DFT results

| formula | symmetry | system | functional | remark | result | measured |
|---|---|---|---|---|---|---|
| AgNiPd4Sn2 | Pmmm, no. 47 | - | r²SCAN | - | ρ_calc 10.87 g/cm3; avg. NN distance r_NN 2.777 Å; unit-cell parameter a 3.901 Å; b-axis lattice constant 4.045 Å; unit-cell parameter c 8.030 Å; average nearest-neighbor distance at the 12-coordinate Ag site 2.813 Å | - |
| Ge7Si2Sn3 | Cm, no. 8 | - | PET-OMat-S (machine-learned potential) | - | K_0 52 GPa | - |
| Cs3ScF6 (tricesium hexafluoroscandate) | Fm-3m, no. 225 | - | mTASK | - | theoretical min. direct gap 9.367 eV | - |
| Ba2Pd3Bi3 | Immm | - | vdW-DF3-opt1 | - | density of states within about 0.4 eV of the Fermi energy 0.394 states/eV per atom | - |
| Ru3W | Imm2, no. 44 | -1.5% axial strain in the [001] direction | GGA-PBEsol | - | volume 13.8 A^3/atom | - |
| Al3BNP3 | Cm, no. 8 | ε_biax = -2% in the (010) plane | r²SCAN | - | energy at which optical absorption first reaches 10 per micrometre 2.929 eV; R at 589 nm 28.04 %; refractive index at 589 nm 3.244; 589 nm extinction coefficient 0.137; refractive index at 193 nm 2.146; 193 nm extinction coefficient 2.691 | - |
| AsBr2SbSr4 | P2_1/m, no. 11 | - | HSEsol | - | theoretical min. direct gap 1.456 eV | - |
| half-Heusler BiErNi | - | - | GGA-PBEsol | - | K_0 81 GPa | - |
| HgSSeZn | R3m, no. 160 | - | LDA | - | K_0 66 GPa | - |
| CrF4Ge | C2/c, no. 15 | P = 3 GPa | HSE | - | unit-cell parameter a 7.247 Å; b-axis lattice constant 11.04 Å; unit-cell parameter c 5.316 Å; ρ_calc 4.072 g/cm3; avg. NN distance r_NN 1.974 Å; average nearest-neighbor distance at the 6-coordinate Cr site 2.117 Å | - |
| CdTiO3 (cadmium metatitanate) | Pnma, no. 62 | - | GGA-PBEsol | - | E_f -2.34 eV per atom | CdTiO3 (hexagonal, R-3): formation enthalpy -1186.6 kJ/mol, or -2.4597 eV/atom (298 K) |
| Hg8SeTe7 | Pmm2, no. 25 | - | MACE-MPA-0 (machine-learned potential) | without LO-TO splitting | maximum zone-center phonon frequency (no LO-TO splitting) 137 cm-1 | - |
| Lu2Mg2O5 | P6_3/mmc, no. 194 | - | HSE | - | theoretical VBM–CBM gap 4.35 eV | - |
| O6PbSr2U | Fm-3m, no. 225 | - | HSE | - | theoretical VBM–CBM gap 2.32 eV | - |
| HfNi2Zn | P4/mmm | - | GGA-PBEsol | - | stiffness matrix element C13 134.4 GPa; stiffness matrix element C33 243.4 GPa; stiffness matrix element C44 57.36 GPa; polycrystalline Poisson's ratio ν (Hill average) 0.350; polycrystalline P-wave velocity 4.593 km/s; transverse sound velocity v_t of the polycrystalline aggregate 2.207 km/s | - |
| MgO6Zn5 | C222, no. 21 | ε_biax = -0.8% in the (010) plane | GGA-PBEsol | - | direction-averaged hole mass m_h (harmonic mean) 0.543 m₀; E(ε) − E(0) 0.588 meV per atom; average in-plane stress (tensile positive) -0.805 GPa | - |